Calculated properties

Calculations on LiLaNI (space group No. 160) with r2SCAN (remark: doubtful) yield a CBM effective mass of 0.88 m_0.
Calculations on ScCoZn (space group No. 74) with PET-OMat-S (machine-learned potential) yield a ΔEf of -0.31 eV atom⁻¹.
Calculations on YIn (space group No. 63) with PBEsol yield a calculated band gap of 0.00 eV.
With PBEsol+DMFT, we obtain for Ru3Zn (space group No. 47) a maximum PM-phase persistent d-shell moment of 0.179 μ_B, a max. instantaneous d moment of 1.566 μ_B and a quasiparticle mass renormalization of 1.253.